DFT results

Q: What does r2SCAN+rVV10 give for scandium gallium telluride (ScGaTe3) (R3m, No. 160)?
A: The mass density is 5.30 g/cc, the formation energy with respect to competing phases is 24 meV/atom and the E_coh is 3.82 eV/atom.